Calculations on the V_B–H_i complex in h-boron nitride (at the measured lattice, charge -1, spin 1/2, about C2v symmetry, nucleus: B with 3 N at 1.39 to 1.47 Å, 1.39 Å from the atom with the most spin, mean of 2 alike) with r2SCAN on HSE06 geometries yield a ¹¹B quadrupolar coupling constant CQ of 3.64 MHz and a net spin within the atom's Voronoi cell of -0.006 electrons.
Calculations on an H atom (neighbours In at 1.80 Å (which has 4 O), In at 2.35 Å (4 O); nearest O at 2.66 and 2.70 Å) at an O vacancy holding one H (charge 0; as H on metal; the missing O was bonded to 3 In and 1 Ga; nearest metals In at 2.1 Å, In at 2.4 Å, Ga at 2.6 Å, In at 3.0 Å and In at 3.0 Å) in amorphous 4:1:1 indium-gallium-zinc oxide with HSE06 on r2SCAN geometries (remark: a learned potential made the glass; this form is never the stable one in HSE06) yield a s-orbital spin population in the atom's PAW sphere of 0.012 electrons.